With DFT-PBE, we obtain for a (10-10)-oriented hexagonal VGaC2 surface in No. 186 (14.3 Å thin film) a valence band maximum below the vacuum level of 3.9 eV.

Calculations on the (10-10) face of hexagonal magnesium telluride (MgTe) in No. 186 (3.9 Å thin film) with DFT-PBEsol yield a valence band maximum below the vacuum level of 5.8 eV.

Calculations on the (001) surface of rock-salt ZnO in Fm-3m (10.7 Å film) with PW91 yield a valence band maximum below the vacuum level of 5.1 eV. When ZnO (P63mc) is measured, the ionisation energy is 7.47 eV (valence band maximum relative to vacuum).

Calculations on the (100) surface of Mg5CdO6 in C2/m (13.9 Å film) with DFT-PBE yield a valence band maximum below the vacuum level of 4.4 eV.

Calculations on a (11-20)-oriented rhombohedral HfCaO2F2 surface in No. 160 (7.4 Å thin film) with DFT-PBE yield a valence band maximum below the vacuum level of 5.7 eV.

With DFT (LDA), we obtain for a (110)-oriented CsCl-type rubidium bromide surface in No. 221 (8.6 Å thin film) a valence band maximum below the vacuum level of 5.4 eV.

Calculations on a 2D sheet of rhombohedral GeSb2Se2Te2 in No. 160 (2L) with rev-vdW-DF2 (remark: doubtful) yield a valence band maximum below the vacuum level of 5.3 eV.

Calculations on the (001) face of cubic magnesium oxide (MgO) in No. 225 (12.6 Å thin film) with DFT-r2SCAN yield a valence band maximum below the vacuum level of 5.5 eV. Experimentally, MgO (Fm-3m) has an ionisation energy of 6.7 eV (MIES).

Calculations on the (100) face of argutite (germania) (6.6 Å thin film) with PBE+D3(BJ) yield a valence band maximum below the vacuum level of 8.6 eV.

With DFT-r2SCAN, we obtain for the (110) surface of MgZnSe2 in P4/mmm (10.9 Å film) a valence band maximum below the vacuum level of 5.3 eV.

With DFT-PBE, we obtain for a (110)-oriented film of gallium antimonide (GaSb) (roughly 9 angstroms thick) a valence band maximum below the vacuum level of 4.5 eV.

With DFT-PBE, we obtain for a sheet of SnGeSe2 in Pmc21 (1 layer) (remark: doubtful) a valence band maximum below the vacuum level of 4.8 eV.

With PBE0@PBE, we obtain for a (11-20)-oriented rhombohedral ordered Ga0.5Al0.5As0.5Sb0.5 surface in No. 160 (8.3 Å thin film) a valence band maximum below the vacuum level of 5.5 eV.

With r2SCAN+D3(BJ), we obtain for a 2D sheet of orthorhombic GeAsSe in No. 52 (3L) a valence band maximum below the vacuum level of 5.9 eV.

Calculations on a (11-20)-oriented trigonal AlGaInP3 surface in No. 156 (7.9 Å thin film) with DFT-PBE yield a valence band maximum below the vacuum level of 5.4 eV.

With revTPSS, we obtain for a 2D sheet of orthorhombic Sn3MgO4 in No. 25 (2L) (remark: doubtful) a valence band maximum below the vacuum level of 4.9 eV.